DFT results

DFT (PBEsol) predicts that a freestanding sheet of Sn$_{2}$SeTe$_{3}$ (remark: doubtful) has an electron affinity of 4.6 eV.